DFT results

r2SCAN meta-GGA predicts that calcium tungstate in P2/c, monoclinic has an ε_inf of 3.91, an ε_ion of 9.77, a refractive index of 1.98, a birefringence Δn of 0.082, a reflectivity below the band gap of 0.108 and an electronic polarizability of 8.96 Å³ per formula unit. Experimentally, CaWO4 (I41/a) has an electronic permittivity of 3.5 (single crystal, along c) and a refractive index of 1.92 (at 430 nm). Experimentally, CaWO4 (scheelite, I41/a) has a size of the birefringence of 0.016 (single crystal, at 589 nm).